DFT results

[DFT-LDA] Pb2ZnF6 (Immm, no. 71): lowest optical phonon at the zone centre (negative if imaginary) = -77.67 cm⁻¹
[DFT (PBEsol)] In3BN4 (P3m1, no. 156): lowest optical phonon at the zone centre (negative if imaginary) = -281.6 cm⁻¹
[PET-OMat-S (machine-learned potential)] SiGe5N8 (Pm), +1.5% uniaxial strain along [001], other dimensions held: lowest optical phonon at the zone centre (negative if imaginary) = 115.5 cm⁻¹
[Stillinger-Weber (force field)] Hg6S3Se2Te (P3m1, no. 156): lowest optical phonon at the zone centre (negative if imaginary) = 22.46 cm⁻¹
[DFT-LDA] SnSi3 (P3m1, no. 156), -1.6% uniaxial strain along [11-20]: lowest optical phonon at the zone centre (negative if imaginary) = 64.36 cm⁻¹
[DFT (PBEsol)] MoS2, sheet, +2.4% biaxial strain in its plane: lowest optical phonon at the zone centre (negative if imaginary) = 278.0 cm⁻¹
[revPBE+D3(BJ)] alpha-HgS, -2% biaxial strain in the (0001) plane: lowest optical phonon at the zone centre (negative if imaginary) = 35.46 cm⁻¹
[DFT-LDA] GeSnSe4, sheet: lowest optical phonon at the zone centre (negative if imaginary) = 64.72 cm⁻¹
[SevenNet-0+D3(BJ) (machine-learned potential)] W2S3Se (P-3m1, no. 164), -1.2% biaxial strain in the (0001) plane: lowest optical phonon at the zone centre (negative if imaginary) = 16.41 cm⁻¹
[rev-vdW-DF2] B3PAs2 (Imm2, no. 44), +2.4% biaxial strain in the (100) plane: lowest optical phonon at the zone centre (negative if imaginary) = 179.8 cm⁻¹
[PBE+D3(BJ)] InGa3TeSe3 (P3m1): lowest optical phonon at the zone centre (negative if imaginary) = 18.01 cm⁻¹
[PET-OMat-S (machine-learned potential)] AgCu2Ti2 (R3m, no. 160): lowest optical phonon at the zone centre (negative if imaginary) = 50.48 cm⁻¹